{"compound": "Ni4Mn3ScTi8O24", "space_group": "R3", "method": "r²SCAN", "remark": "the magnetic order is undecided", "site magnetic moment (max.) [μB]": 4.03, "magnetization [T]": 0.06, "magnitude of the spin polarisation of the Fermi-level density of states [%]": 100, "energy advantage of parallel spin alignment over the best alternative arrangement [meV per magnetic atom]": -2}
{"compound": "Cu(BF4)F2", "space_group": "P2_1/c", "method": "r2SCAN+rVV10", "density [g/cm³]": 3.66, "formation energy with respect to competing phases [meV/atom]": 27, "cohesive energy per atom [eV atom⁻¹]": 4.30}
{"compound": "Cs2VSbSeS4", "space_group": "Pnma", "system": "(011) surface plane, slab: large", "method": "the study of adsorption in HSE06 (starting from r2SCAN+rVV10's structures)", "HSE06 adsorption energy of H [eV]": -0.09}
{"compound": "half-Heusler HfRhAs", "method": "r²SCAN", "shear modulus [GPa]": 61, "Young's modulus (Y) [GPa]": 164}
{"compound": "TiTaNbMo2Tc2", "space_group": "Cmmm", "method": "r²SCAN", "mean formation energy of a set of vacancies [eV]": 3.53}
{"compound": "PtAl3", "space_group": "Cmcm", "system": "(010) surface", "method": "the study of adsorption in HSE06 (starting from r2SCAN's structures)", "ΔE_ads(CO) at the HSE06 level [eV]": -0.94}
{"compound": "Ta2PdSe6", "space_group": "Cc", "method": "r2SCAN+rVV10", "cell volume per atom [Å3/atom]": 23.0}
{"compound": "LiCu3Co6O12", "space_group": "P-31m", "method": "r²SCAN", "cell volume per atom [Å3/atom]": 9.7}
{"compound": "ordered Hf0.5Zr0.5C", "space_group": "P4/mmm", "method": "r²SCAN", "cell volume per atom [Å3/atom]": 12.8}
{"compound": "LuBiMg2O6", "space_group": "R3", "method": "HSE", "theoretical E_g^dir [eV]": 3.39}
{"compound": "niobium", "system": "(110) surface plane", "method": "r²SCAN", "remark": "on (110), with the saddle 0.48 eV below the gas", "energy barrier for dissociating gaseous H2O on the surface (r²SCAN) [eV]": 0.00}
{"compound": "LuWO4", "space_group": "P2/c", "system": "(010) surface plane", "method": "r2SCAN+U", "remark": "with the H2O split", "adsorption energy of H2O at a cation site [eV]": -1.23, "adsorption energy difference (H2O minus NH3) at a metal or metalloid cation site [eV]": -0.11}
{"compound": "Ta2Ga3Ge", "space_group": "Amm2", "method": "r²SCAN", "net spin moment [μ_B/atom]": 0.00}
{"compound": "Cu15O8", "space_group": "R-3m", "system": "(10-11) surface plane, slab: large", "method": "RPBE", "remark": "relaxed again to a volume 10% larger than its try's", "adsorption energy of H2O calculated with the RPBE functional [eV]": -0.10, "adsorption energy of NH3 calculated with the RPBE functional [eV]": -0.62, "H2O adsorption energy minus NH3 adsorption energy using the RPBE functional [eV]": 0.52}
{"compound": "Li2Sr2Mg2SiTeSe2", "space_group": "P-3m1", "method": "r²SCAN", "shear modulus [GPa]": 31, "Young's modulus (Y) [GPa]": 75}
{"compound": "Bi7SbO12", "space_group": "P1", "method": "G₀W₀@r2SCAN (with r2SCAN's spin-orbit coupling added)", "theoretical E_g^dir (G0W0+SOC) [eV]": 2.70, "theoretical difference between the direct and fundamental band gaps (G0W0+SOC) [eV]": 0.03}